Calculations on a vacancy–S defect pair (V_{Ga}–S_{As}) in zinc-blende gallium(III) arsenide (No. 216) (total magnetic moment 2 μB for q = 0 and 1 μB for q = -1) with DFT-r2SCAN (remark: the spin is unsure; depends on the cell's size; this method missed its lab check) yield a (0/-1) level relative to the valence band maximum of 0.05 eV and a (0/-1) level's depth below the conduction band minimum of 0.91 eV. Calculations on an extra Y atom in silicon-rich hydrogenated amorphous silicon nitride (SiN:H) with 13% H (mean over cells' lowest sites) with HSE06 on r2SCAN geometries (remark: not checked against measurements; the glass is a bond-switching model; a charge between them is left out, as it didn't stay on the guest) yield a (+3/+1) level relative to the valence band maximum of 0.51 eV. With DFT-r2SCAN, we obtain for a Be–Be defect pair (Be_{Al}–Be_{Al}) in zinc-blende aluminum arsenide (charge-state-specific ground-state geometry) (remark: the pair may not be bound; not checked against measurements) a (-1/-2) level relative to the valence band maximum of 0.35 eV, a ∂(ε(-1/-2) − E_VBM)/∂P of 3 meV/GPa and a ∂(E_CBM − ε(-1/-2))/∂P of -23 meV/GPa. Calculations on a H–Mg defect pair (H_{i}–Mg_{Al}) in wurtzite aluminum nitride (total magnetic moment 1 μB for q = -1 and 0 μB for q = -2) with HISS (remark: one charge is never the lowest (negative U); the pair isn't bound at some charges; this method missed its lab check) yield a (-1/-2) level relative to the valence band maximum of 3.29 eV and a (-1/-2) level's depth below the conduction band minimum of 3.33 eV. With DD-RSH-CAM, we obtain for Ba on Ga's site in Ga7AlAs8 (F-43m) (an ordered alloy, on the 24g site with 4 As neighbours at a mean 2.46 Å) (remark: not converged with the cell's size; spin-orbit coupling matters here, and is left out; this method missed its lab check) a (+1/0) level relative to the valence band maximum of 0.52 eV and a (+1/0) level's depth below the conduction band minimum of 1.18 eV. Calculations on a substitutional Y impurity at the Ti site in tetragonal BTO (No. 99) with DFT-HSE06 (remark: the perfect host is probably unstable at 0 K; the host's gap is unsure; set by a bond between the host's own atoms, which hardly bind the guest; not checked against measurements) yield a (+1/-1) level relative to the valence band maximum of 0.42 eV and a (+1/-1) level's depth below the conduction band minimum of 2.93 eV. Calculations on interstitial Ag in trigonal LN with DD-RSH-CAM (remark: a lower state may be missing; less sure for a partly filled d or f shell; a charge may not be stable; the guest may have taken a host atom's site; this method missed its lab check) yield a (+4/+3) level relative to the valence band maximum of 1.57 eV, a (+4/+3) level's depth below the conduction band minimum of 4.62 eV, a (+3/+2) level relative to the valence band maximum of 2.03 eV, a (+3/+2) level's depth below the conduction band minimum of 4.16 eV, a (+2/+1) level relative to the valence band maximum of 2.25 eV and a (+2/+1) level's depth below the conduction band minimum of 3.94 eV. With G0W0 from r2SCAN + r2SCAN+rVV10 relaxation energies, we obtain for interstitial Ni in ordered Ga0.5Al0.5Sb (No. 115) (alloy with an ordered atomic arrangement) (remark: a lower state may be missing; spin-orbit coupling matters here, and is left out; less sure for a partly filled d or f shell; not converged with the cell's size; not checked against measurements) a (+1/0) level relative to the valence band maximum of 0.12 eV. Calculations on Mn on Ga's site next to a vacancy of N in wurtzite GaN (P63mc) (net spin 4 μB at charge +1 and 5 μB at charge 0, in a metastable form at charge +1) with HISS (remark: this method missed its lab check) yield a (+1/0) level relative to the valence band maximum of 0.93 eV and a (+1/0) level's depth below the conduction band minimum of 3.13 eV. Calculations on 2% biaxially tensile-strained free-standing ML 2H-MoS2 containing one F_S defect with dielectric-dependent range-separated hybrid r2SCAN (remark: a charge is only barely stable; such values missed their lab check) yield a (0/-1) level relative to the valence band maximum of 2.19 eV, a (0/-1) level's depth below the conduction band minimum of 0.05 eV and a (0/-1) charge transition level relative to the vacuum level of -4.32 eV. With DFT-HSE06, we obtain for a vacancy–Ti defect pair (V_{Mg}–Ti_{Mg}) in B1 magnesia (charge-state-specific ground-state geometry) (remark: not checked against measurements) a (0/-1) level relative to the valence band maximum of 3.96 eV, a ∂(ε(0/-1) − E_VBM)/∂P of 14 meV/GPa and a ∂(E_CBM − ε(0/-1))/∂P of 50 meV/GPa. With DFT-HSE06, we obtain for a substitutional Si impurity at the P site in ordered In0.5Al0.5P (No. 115) (remark: not converged with the cell's size; a charge may not be stable; not checked against measurements) a (+1/0) level relative to the valence band maximum of 0.03 eV and a (+1/0) level's depth below the conduction band minimum of 2.23 eV. Calculations on a Mg–B defect pair (Mg_{Si}–B_{Si}) in 4H-silicon carbide (No. 186) (on two quasi-cubic Si lattice sites, total spin moment 3 μB in the 0 charge state and 2 μB in the -1 charge state, a metastable rather than ground state in the -1 charge state) with HISS (remark: the spin is unsure; this method missed its lab check) yield a (0/-1) level relative to the valence band maximum of 0.88 eV and a (0/-1) level's depth below the conduction band minimum of 2.80 eV. Calculations on a substitutional Tc impurity at the Sn site in rutile stannic oxide (charge-state-specific ground-state geometry) with DD-r2SCAN (remark: not checked against measurements) yield a (+2/+1) level relative to the valence band maximum of 1.14 eV, a ∂(ε(+2/+1) − E_VBM)/∂P of 4 meV/GPa and a ∂(E_CBM − ε(+2/+1))/∂P of 49 meV/GPa. Calculations on a substitutional Cd impurity at the Y site in yttrium aluminum nitride (YAl3N4) (No. 8) (alloy with an ordered atomic arrangement) with G0W0 from r2SCAN + r2SCAN relaxation energies (remark: the host's gap may be too narrow; not converged with the cell's size; not checked against measurements) yield a (0/-1) level relative to the valence band maximum of 1.04 eV. Calculations on a Li–Sn defect pair (Li_{i}–Sn_{Si}) in α-quartz silicon dioxide (charge-state-specific ground-state geometry) with DFT-r2SCAN (remark: not checked against measurements) yield a (+1/0) level relative to the valence band maximum of 3.83 eV, a ∂(ε(+1/0) − E_VBM)/∂P of 98 meV/GPa and a ∂(E_CBM − ε(+1/0))/∂P of -5 meV/GPa. With DD-r2SCAN, we obtain for a vacancy–Mg defect pair (V_{Ga}–Mg_{Ga}) in zinc-blende gallium(III) phosphide (charge-state-specific ground-state geometry) (remark: the pair may not be bound; not checked against measurements) a (-2/-3) level relative to the valence band maximum of 1.29 eV, a ∂(ε(-2/-3) − E_VBM)/∂P of 45 meV/GPa and a ∂(E_CBM − ε(-2/-3))/∂P of -63 meV/GPa. Calculations on a substitutional Ni impurity at the Mg site in ordered Mg0.125Zn0.875Se (No. 216) (alloy with an ordered atomic arrangement) with r2SCAN with HSE06 band edges (remark: less sure for a partly filled d or f shell; the host's gap may be too narrow; this method missed its lab check) yield a (+1/0) level relative to the valence band maximum of 0.41 eV, a (+1/0) level's depth below the conduction band minimum of 2.09 eV, a (0/-1) level relative to the valence band maximum of 1.97 eV and a (0/-1) level's depth below the conduction band minimum of 0.52 eV. With DFT-HSE06, we obtain for a substitutional Ir impurity at the Al site in ordered AlSb0.125As0.875 (No. 216) (ordered alloy, 16e site, 3 As + 1 Sb neighbours at a mean 2.49 Å) (remark: spin-orbit coupling matters here, and is left out; less sure for a partly filled d or f shell; a charge may not be stable) a (+2/+1) level relative to the valence band maximum of 0.13 eV and a (+2/+1) level's depth below the conduction band minimum of 1.54 eV. With DFT-HSE06, we obtain for a C–Al defect pair (C_{i}–Al_{Si}) in silicon-I (total magnetic moment 0 μB for q = +1 and 1 μB for q = 0, metastable configuration at q = 0) (remark: it has rearranged away from the named sites; the same atoms are lower as another defect) a (+1/0) level relative to the valence band maximum of 0.58 eV and a (+1/0) level's depth below the conduction band minimum of 0.57 eV. With DD-r2SCAN, we obtain for a substitutional Ir impurity at the Zn site in wurtzite zinc(II) oxide (charge-state-specific ground-state geometry) (remark: not checked against measurements) a (+3/+2) level relative to the valence band maximum of 0.89 eV, a ∂(ε(+3/+2) − E_VBM)/∂P of -37 meV/GPa and a ∂(E_CBM − ε(+3/+2))/∂P of 52 meV/GPa. With DFT-HSE06, we obtain for an In-vacancy complex (V_{Ge}–In_{Ge}) in diamond-cubic germanium (total magnetic moment 0 μB for q = -1 and 1 μB for q = -2) (remark: it has rearranged away from the named sites; the spin is unsure; depends on the cell's size) a (-1/-2) level relative to the valence band maximum of 0.40 eV and a (-1/-2) level's depth below the conduction band minimum of 0.40 eV. With DFT-HSE06, we obtain for a substitutional P impurity at the O site in ZnInGaO4 (indium gallium zinc oxide) (No. 160) (3a site, CN = 3 (Ga), d_avg = 1.91 Å) (remark: an unsure finite-size correction; the host's gap may be too narrow; not checked against measurements) a (+7/+5) level relative to the valence band maximum of 1.04 eV and a (+7/+5) level's depth below the conduction band minimum of 2.01 eV. With DD-r2SCAN, we obtain for a substitutional N impurity at the O site in cubic yttria (No. 206) (total magnetic moment 1 μB for q = 0 and 0 μB for q = -1) a (0/-1) level relative to the valence band maximum of 3.29 eV and a (0/-1) level's depth below the conduction band minimum of 3.52 eV. Calculations on a C–C defect pair (C_{N}–C_{B}) in cubic boron nitride (charge-state-specific ground-state geometry) with DFT-r2SCAN (remark: one charge would lose its carrier to a band; not checked against measurements) yield a (+1/0) level relative to the valence band maximum of -0.25 eV, a ∂(ε(+1/0) − E_VBM)/∂P of -2 meV/GPa and a ∂(E_CBM − ε(+1/0))/∂P of 5 meV/GPa. Calculations on a substitutional Ge impurity at the Zn site in ordered Mg0.5Zn0.5Se (No. 115) (alloy with an ordered atomic arrangement) with DD-RSH-CAM (remark: a charge may not be stable) yield a (+2/+1) level relative to the valence band maximum of 1.79 eV, a (+2/+1) level's depth below the conduction band minimum of 1.96 eV, a (+1/0) level relative to the valence band maximum of 1.99 eV and a (+1/0) level's depth below the conduction band minimum of 1.76 eV. Calculations on a substitutional vanadium impurity at the Zr site in monoclinic zirconium dioxide (No. 14) (total magnetic moment 1 μB for q = +2 and 0 μB for q = +1) with DD-r2SCAN (remark: the same atoms are lower as another defect; the host itself traps this carrier about as well) yield a (+2/+1) level relative to the valence band maximum of 0.83 eV and a (+2/+1) level's depth below the conduction band minimum of 5.18 eV. With dielectric-dependent range-separated hybrid r2SCAN, we obtain for atomic chlorine adsorbed on suspended monolayer 2H-WS2 subjected to 2% equibiaxial tension (remark: such values missed their lab check) a (+1/0) level relative to the valence band maximum of 0.43 eV, a (+1/0) level's depth below the conduction band minimum of 1.99 eV, a (+1/0) charge transition level relative to the vacuum level of -5.89 eV, a (0/-1) level relative to the valence band maximum of 1.49 eV, a (0/-1) level's depth below the conduction band minimum of 0.93 eV and a (0/-1) charge transition level relative to the vacuum level of -4.83 eV. Calculations on a W–La defect pair (W_{Hf}–La_{Zr}) in ordered Hf0.5Zr0.5O2 (No. 7) (alloy with ordered site occupancies, energetically preferred defect structure taken separately for each charge) with DFT-HSE06 (remark: not checked against measurements) yield a (0/-1) level relative to the valence band maximum of 3.76 eV, a ∂(ε(0/-1) − E_VBM)/∂P of 12 meV/GPa and a ∂(E_CBM − ε(0/-1))/∂P of -1 meV/GPa. Calculations on a substitutional Au impurity at the Sc site in ordered Sc0.125Al0.875N (No. 8) (alloy with an ordered atomic arrangement) with r2SCAN with HSE06 band edges (remark: spin-orbit coupling matters here, and is left out; less sure for a partly filled d or f shell; the carriers may be the host's own; a charge may not be stable; the host's gap may be too narrow) yield a (+2/+1) level relative to the valence band maximum of 0.54 eV and a (+2/+1) level's depth below the conduction band minimum of 4.80 eV. With DD-RSH-CAM, we obtain for Ag on Al's site in Al7BN8 (Cm) (an ordered alloy, on the 4b site with 4 N neighbours at a mean 1.90 Å) (remark: less sure for a partly filled d or f shell) a (-1/-2) level relative to the valence band maximum of 2.65 eV and a (-1/-2) level's depth below the conduction band minimum of 3.24 eV. Calculations on a substitutional Re impurity at the Si site in zinc-blende Si0.5Ge0.5 (No. 216) (alloy with ordered site occupancies, energetically preferred defect structure taken separately for each charge) with DFT-r2SCAN (remark: not checked against measurements) yield a (0/-1) level relative to the valence band maximum of 0.23 eV, a ∂(ε(0/-1) − E_VBM)/∂P of -5 meV/GPa and a ∂(E_CBM − ε(0/-1))/∂P of -13 meV/GPa.